Calculated properties

Hf(ads) on HfN(100), mixed Hf–N termination, periodic surface cell of 1.03 square nanometres by r2SCAN+rVV10//rev-vdW-DF2 (remark: not checked against measurements; lies above a mixture of thinner and denser layers in rev-vdW-DF2; may include the slab's own magnetism; the program warned about an electronic state) → E_f per adsorbate at 8.8 nm⁻² (average, referenced to bulk Hf) 0.14 eV, E_f per adsorbate at 10.7 nm⁻² (average, referenced to bulk Hf) 0.08 eV
SiCl on Rh(211), periodic surface cell of 1.07 square nanometres by rev-vdW-DF2 → mean formation energy per adsorbate at 0.9 per nm², referenced to SiH4(g), HCl(g) and H2(g) -3.66 eV, mean formation energy per adsorbate at 2.8 per nm², referenced to SiH4(g), HCl(g) and H2(g) -3.65 eV, mean formation energy per adsorbate at 3.7 per nm², referenced to SiH4(g), HCl(g) and H2(g) -3.51 eV, mean formation energy per adsorbate at 5.6 per nm², referenced to SiH4(g), HCl(g) and H2(g) -3.23 eV, mean formation energy per adsorbate at 7.5 per nm², referenced to SiH4(g), HCl(g) and H2(g) -3.08 eV, mean formation energy per adsorbate at 9.4 per nm², referenced to SiH4(g), HCl(g) and H2(g) -2.85 eV
an adlayer of NH on Mo(321), 1.11 nm² cell by rev-vdW-DF2 (remark: the surface itself rearranges; a forced packing, past saturation) → average formation energy per adsorbate at a coverage of 21.6 nm⁻², relative to gas-phase NH3 and H2 0.03 eV
N(CH3)2 overlayer on ZrSi2(021) (Si termination, c < a < b), periodic surface cell of 0.92 square nanometres by rev-vdW-DF2 (remark: not checked against measurements) → mean formation energy per adsorbate at 1.1 per nm², referenced to CH4(g), NH3(g) and H2(g) 0.46 eV, mean formation energy per adsorbate at 2.2 per nm², referenced to CH4(g), NH3(g) and H2(g) 0.88 eV, mean formation energy per adsorbate at 3.3 per nm², referenced to CH4(g), NH3(g) and H2(g) 1.02 eV, mean formation energy per adsorbate at 4.4 per nm², referenced to CH4(g), NH3(g) and H2(g) 1.17 eV, mean formation energy per adsorbate at 5.5 per nm², referenced to CH4(g), NH3(g) and H2(g) 1.39 eV
an adlayer of atomic Br on Mo/N-terminated β-Mo2N(001), 1.08 nm² cell by rev-vdW-DF2 (remark: not checked against measurements) → mean energy of formation per adsorbate from Br2(g) at 0.9 per nm² -2.74 eV, mean energy of formation per adsorbate from Br2(g) at 1.9 per nm² -2.73 eV, mean energy of formation per adsorbate from Br2(g) at 3.7 per nm² -2.67 eV, mean energy of formation per adsorbate from Br2(g) at 5.6 per nm² -2.63 eV, mean energy of formation per adsorbate from Br2(g) at 6.5 per nm² -2.45 eV, mean energy of formation per adsorbate from Br2(g) at 7.4 per nm² -2.27 eV
atomic Ti adlayer on Si-terminated TiSi(210) (b < c < a), periodic surface cell of 0.97 square nanometres by r2SCAN+rVV10//rev-vdW-DF2 (remark: not checked against measurements; lies above a mixture of thinner and denser layers in rev-vdW-DF2; the program warned about an electronic state) → E_f per adsorbate at 6.2 nm⁻² (average, referenced to bulk Ti) 0.65 eV, E_f per adsorbate at 8.2 nm⁻² (average, referenced to bulk Ti) 0.51 eV, E_f per adsorbate at 10.3 nm⁻² (average, referenced to bulk Ti) 0.41 eV
adlayer of hfac on Ru(0001), 1.59 nm² cell, hfac: hexafluoroacetylacetonate by rev-vdW-DF2 (remark: not checked against measurements) → mean formation energy per adsorbate at 0.6 per nm², referenced to H2O(g), CH4(g), HF(g) and H2(g) 7.63 eV, mean formation energy per adsorbate at 1.3 per nm², referenced to H2O(g), CH4(g), HF(g) and H2(g) 7.63 eV, mean formation energy per adsorbate at 1.9 per nm², referenced to H2O(g), CH4(g), HF(g) and H2(g) 7.68 eV, mean formation energy per adsorbate at 2.5 per nm², referenced to H2O(g), CH4(g), HF(g) and H2(g) 8.15 eV, mean formation energy per adsorbate at 3.1 per nm², referenced to H2O(g), CH4(g), HF(g) and H2(g) 8.56 eV
O adatom overlayer on Al/Ir-terminated IrAl(110), periodic surface cell of 1.02 square nanometres by RPBE//rev-vdW-DF2 (remark: not checked against measurements; the surface itself rearranges) → mean energy of formation per adsorbate from O2(g) at 8.8 per nm² -2.42 eV, mean energy of formation per adsorbate from O2(g) at 9.8 per nm² -2.35 eV, mean energy of formation per adsorbate from O2(g) at 11.7 per nm² -2.21 eV, mean energy of formation per adsorbate from O2(g) at 13.7 per nm² -2.11 eV, mean energy of formation per adsorbate from O2(g) at 15.6 per nm² -2.00 eV
NH on Al3Sc(111) with mixed Al/Sc termination, periodic surface cell of 1.16 square nanometres by rev-vdW-DF2 (remark: not checked against measurements; lies above a mixture of thinner and denser layers in rev-vdW-DF2) → average formation energy per adsorbate at a coverage of 8.6 nm⁻², relative to gas-phase NH3 and H2 -1.17 eV, average formation energy per adsorbate at a coverage of 12.1 nm⁻², relative to gas-phase NH3 and H2 -1.06 eV
CH3C on Pt(111), periodic surface cell of 1.29 square nanometres by r2SCAN+rVV10//rev-vdW-DF2 → average formation energy per adsorbate at a coverage of 0.8 nm⁻², relative to gas-phase CH4 and H2 0.79 eV, average formation energy per adsorbate at a coverage of 3.1 nm⁻², relative to gas-phase CH4 and H2 0.94 eV, average formation energy per adsorbate at a coverage of 4.7 nm⁻², relative to gas-phase CH4 and H2 1.09 eV, average formation energy per adsorbate at a coverage of 6.2 nm⁻², relative to gas-phase CH4 and H2 1.30 eV, average formation energy per adsorbate at a coverage of 7.8 nm⁻², relative to gas-phase CH4 and H2 1.52 eV, average formation energy per adsorbate at a coverage of 8.6 nm⁻², relative to gas-phase CH4 and H2 1.65 eV
OH overlayer on tetragonal MoSi2(112) with Si termination, periodic surface cell of 1.24 square nanometres by r2SCAN+rVV10//rev-vdW-DF2 (remark: not checked against measurements) → average formation energy per adsorbate at a coverage of 0.8 nm⁻², relative to gas-phase H2O and H2 -1.48 eV, average formation energy per adsorbate at a coverage of 3.2 nm⁻², relative to gas-phase H2O and H2 -1.38 eV, average formation energy per adsorbate at a coverage of 4.8 nm⁻², relative to gas-phase H2O and H2 -1.33 eV
C* adlayer on C54-TiSi2(131) (Si/Ti termination, a < b < c), periodic surface cell of 1.11 square nanometres by rev-vdW-DF2 (remark: not checked against measurements; the surface itself rearranges; lies above a mixture of thinner and denser layers in rev-vdW-DF2; may be far too high, as forms that rebuild the surface were set aside) → average formation energy per adsorbate at a coverage of 9.0 nm⁻², relative to gas-phase CH4 and H2 1.96 eV
adsorbed SiH on the Ni-terminated (100) surface of δ-Ni2Si (axis setting b < a < c), periodic surface cell of 1.05 square nanometres by r2SCAN+rVV10//rev-vdW-DF2 (remark: not checked against measurements; the surface itself rearranges; at best metastable in rev-vdW-DF2) → average formation energy per adsorbate at a coverage of 17.2 nm⁻², relative to gas-phase SiH4 and H2 -0.16 eV
NH2-covered Ru/Si-terminated RuSi(110) in the CsCl structure, periodic surface cell of 0.97 square nanometres by RPBE//rev-vdW-DF2 (remark: not checked against measurements; at best metastable in rev-vdW-DF2; lies above a mixture of thinner and denser layers in rev-vdW-DF2) → average formation energy per adsorbate at a coverage of 13.4 nm⁻², relative to gas-phase NH3 and H2 0.81 eV
Cl/RuAl(100) adlayer system with atomic Cl on the Al termination, periodic surface cell of 1.07 square nanometres by rev-vdW-DF2 (remark: not checked against measurements) → mean energy of formation per adsorbate from Cl2(g) at 11.2 per nm² -1.96 eV
I/Al3Ta(110) adlayer system with atomic I on the Al termination, periodic surface cell of 1.4 square nanometres by RPBE//rev-vdW-DF2 (remark: not checked against measurements; at best metastable in rev-vdW-DF2) → mean energy of formation per adsorbate from I2(g) at 7.2 per nm² -0.83 eV